{"compound": "amorphous Si3N4 with 4.3 NH2 and 4.3 NH per 100 Å² of surface", "system": "methoxo(methyl)bis(methylcyclopentadienyl)hafnium adsorbed, surface cell area 1.16 nm²", "method": "transition-state theory on ωB97M-V//r2SCAN+rVV10", "remark": "not checked against measurements; one patch of a glass that a learned potential made; the slab has a lower form", "activation energy for molecular desorption from the Arrhenius equation at 250 °C [eV]": 1.06, "common logarithm of k_des in s⁻¹ for the molecularly adsorbed species leaving intact at 150 °C": 7.0, "common logarithm of k_des in s⁻¹ for the molecularly adsorbed species leaving intact at 250 °C": 9.5, "common logarithm of k_des in s⁻¹ for the molecularly adsorbed species leaving intact at 350 °C": 11.1, "common logarithm of k_des in s⁻¹ for the molecularly adsorbed species leaving intact at 450 °C": 12.2}
{"compound": "methylated amorphous SiO2 (a model of SiOCH), with 2.8 Si-CH3 and 1.4 OH per nm²", "system": "tetrakis(dimethylamido)molybdenum adsorbed, 1.45 nm² cell", "method": "transition-state theory on optB88-vdW//r2SCAN+rVV10", "remark": "not checked against measurements; one patch of a glass that a learned potential made; the slab may have a lower form", "activation energy for molecular desorption from the Arrhenius equation at 250 °C [eV]": 1.06, "common logarithm of k_des in s⁻¹ for the molecularly adsorbed species leaving intact at 150 °C": 5.9, "common logarithm of k_des in s⁻¹ for the molecularly adsorbed species leaving intact at 250 °C": 8.3, "common logarithm of k_des in s⁻¹ for the molecularly adsorbed species leaving intact at 350 °C": 9.9, "common logarithm of k_des in s⁻¹ for the molecularly adsorbed species leaving intact at 450 °C": 11.1}
{"compound": "bare tungsten(110)", "system": "Mo(CO)6 adsorbed on a full inhibitor layer of thiophene (bound by thiophene → C4H4S*; 2.7 per nm²), surface cell area 1.48 nm²", "method": "transition-state theory on r2SCAN+rVV10", "remark": "not checked against measurements; with estimated vibrations", "activation energy for molecular desorption from the Arrhenius equation at 250 °C [eV]": 0.50, "log10 A (s⁻¹), molecular desorption, 250 °C": 16.4, "common logarithm of k_des in s⁻¹ for the molecularly adsorbed species leaving intact at 150 °C": 10.5, "common logarithm of k_des in s⁻¹ for the molecularly adsorbed species leaving intact at 250 °C": 11.6, "common logarithm of k_des in s⁻¹ for the molecularly adsorbed species leaving intact at 350 °C": 12.4}
{"compound": "amorphous Al2O3 surface with an OH density of 7.2 nm⁻²", "system": "dicarbonyl(methylcyclopentadienyl)(nitrosyl)molybdenum adsorbed on a full inhibitor layer of (dimethylamino)trimethylsilane (bound by SiMe3(NMe2) + H* → SiC3H9* + C2H7N; 2.7 per nm²), surface cell area 1.11 nm²", "method": "transition-state theory on r2SCAN+rVV10", "remark": "not checked against measurements; one patch of a glass that a learned potential made; the slab has a lower form; with estimated vibrations", "activation energy for molecular desorption from the Arrhenius equation at 250 °C [eV]": 0.65, "log10 A (s⁻¹), molecular desorption, 250 °C": 17.9, "common logarithm of k_des in s⁻¹ for the molecularly adsorbed species leaving intact at 150 °C": 10.2, "common logarithm of k_des in s⁻¹ for the molecularly adsorbed species leaving intact at 250 °C": 11.7, "common logarithm of k_des in s⁻¹ for the molecularly adsorbed species leaving intact at 350 °C": 12.6}
{"compound": "bare ruthenium(0001)", "system": "RuO4 adsorbed on a full inhibitor layer of benzotriazole (bound by benzotriazole → C6H5N3*; 1.9 per nm²), surface cell area 1.57 nm²", "method": "transition-state theory on r2SCAN+rVV10", "remark": "not checked against measurements; with estimated vibrations", "activation energy for molecular desorption from the Arrhenius equation at 250 °C [eV]": 3.81, "log10 A (s⁻¹), molecular desorption, 250 °C": 17.7, "common logarithm of k_des in s⁻¹ for the molecularly adsorbed species leaving intact at 150 °C": -27.6, "common logarithm of k_des in s⁻¹ for the molecularly adsorbed species leaving intact at 250 °C": -18.9, "common logarithm of k_des in s⁻¹ for the molecularly adsorbed species leaving intact at 350 °C": -13.1}
{"compound": "amorphous HfO2 surface with an OH density of 6.7 nm⁻²", "system": "tetrakis(ethylmethylamido)hafnium adsorbed on a full inhibitor layer of (dimethylamino)trimethylsilane (bound by SiMe3(NMe2) + H* → SiC3H9* + C2H7N; 2.5 per nm²), surface cell area 1.19 nm²", "method": "transition-state theory on ωB97M-V//r2SCAN+rVV10", "remark": "not checked against measurements; one patch of a glass that a learned potential made; with estimated vibrations", "activation energy for molecular desorption from the Arrhenius equation at 250 °C [eV]": 1.02, "common logarithm of k_des in s⁻¹ for the molecularly adsorbed species leaving intact at 150 °C": 8.3, "common logarithm of k_des in s⁻¹ for the molecularly adsorbed species leaving intact at 250 °C": 10.6, "common logarithm of k_des in s⁻¹ for the molecularly adsorbed species leaving intact at 350 °C": 12.2}